Simulation summary

Zn<sub>11</sub>Ca<sub>2</sub>Ba (Immm) / r2SCAN meta-GGA / bulk modulus: 58 GPa
Al<sub>3</sub>IrCa<sub>3</sub>Si<sub>2</sub> (P-62m) / rVV10 / bulk modulus: 73 GPa
Ni<sub>5</sub>CuSe<sub>8</sub> (F-43m) / DFT (PBEsol) / bulk modulus: 106 GPa
Ru<sub>3</sub>VTe<sub>6</sub> (R-3) / DFT (PBEsol) / bulk modulus: 94 GPa
AlMnCrTi (F-43m) / DFT (PBEsol) / bulk modulus: 151 GPa
TiSr<sub>4</sub>Ba<sub>2</sub>O<sub>8</sub> (I4/mmm) / rigid-ion Morse (force field) / bulk modulus: 67 GPa
Cd3ZnSTeSe2 (Amm2, orthorhombic) / BEEF-vdW / bulk modulus: 41 GPa
IrMnSi<sub>2</sub> (C2/m) / r2SCAN meta-GGA / bulk modulus: 268 GPa
SeS<sub>3</sub> (P1) / r2SCAN+D3(BJ) / bulk modulus: 15 GPa
Al<sub>4</sub>Pt<sub>3</sub>Pd<sub>3</sub>Ca<sub>2</sub> (Cmmm) / SevenNet-0 (machine-learned potential) / bulk modulus: 122 GPa
MoVUO<sub>6</sub> (Cm) / PET-OMat-S (machine-learned potential) / bulk modulus: 133 GPa
InZnZr<sub>2</sub> (Pmmm) / PET-OMAD-S (machine-learned potential) / bulk modulus: 100 GPa
ordered Sc<sub>4</sub>Se<sub>0.5</sub>S<sub>2.5</sub> (Immm) / MACE-MPA-0 (machine-learned potential) / bulk modulus: 79 GPa
Ag<sub>2</sub>Cu<sub>2</sub>Pd<sub>7</sub>Ni (P1) / EAM (force field) / bulk modulus: 167 GPa
In<sub>4</sub>Ir<sub>2</sub>Y<sub>3</sub> (P-6) / HISS / bulk modulus: 97 GPa
CuGeP2 (I-42d) / PET-OMAD-S (machine-learned potential) / bulk modulus: 91 GPa
Ca<sub>3</sub>BaSb<sub>2</sub>O (I4mm) / MACE-MPA-0 (machine-learned potential) / bulk modulus: 40 GPa
La2PbO5 (Pbam) / HSE06 hybrid DFT / bulk modulus: 146 GPa
NiCoIr<sub>2</sub> (I-4m2) / MACE-MPA-0 (machine-learned potential) / bulk modulus: 288 GPa
Nb<sub>2</sub>BaNaO<sub>6</sub> (P4/mmm) / MACE-MPA-0 (machine-learned potential) / bulk modulus: 162 GPa
InAgTeSe (I2<sub>1</sub>2<sub>1</sub>2<sub>1</sub>) / SOGGA / bulk modulus: 50 GPa
Ga<sub>3</sub>Pd<sub>2</sub>Sr (P6/mmm) / DFT (PBEsol) / bulk modulus: 95 GPa
GaIn<sub>2</sub>PAs<sub>2</sub> (Pm) / PET-OMat-S (machine-learned potential) / bulk modulus: 54 GPa
Pt<sub>4</sub>Co<sub>3</sub>Fe<sub>2</sub> (C2/m) / r2SCAN meta-GGA / bulk modulus: 214 GPa
Pt<sub>2</sub>HfScLa (I-4m2) / HSE06 hybrid DFT / bulk modulus: 113 GPa
MoCl<sub>4</sub> (C2/m) / r2SCAN+rVV10 / bulk modulus: 22 GPa
K3Na3AsP2H3 (R3) / PET-MAD-S 1.6 (machine-learned potential) / bulk modulus: 20 GPa
CdLi<sub>2</sub>SiTe<sub>2</sub>Se<sub>2</sub> (C2) / PET-OMAD-S (machine-learned potential) / bulk modulus: 29 GPa
Cu<sub>4</sub>Ni<sub>3</sub>Co (Fmm2) / EAM (force field) / bulk modulus: 131 GPa
PbAl2SnO6 (Amm2) / DFT (PBEsol) / bulk modulus: 140 GPa
Co<sub>2</sub>Fe<sub>2</sub>Mn (Fmmm) / MEAM (force field) / bulk modulus: 183 GPa
Al<sub>4</sub>PbBaO<sub>8</sub> (Pm) / SevenNet-l3i5 (machine-learned potential) / bulk modulus: 71 GPa